With hybrid DFT (HSE06), we obtain for Ge3SeTe2 (#59) (+2% (100) biaxial strain, out-of-plane dimension fixed) a calculated band gap of 0.61 eV.

With HSEsol, we obtain for Sn3Ge2 (#8) ([100], [010] shear strain component = +2.4%) a calculated band gap of 0.00 eV.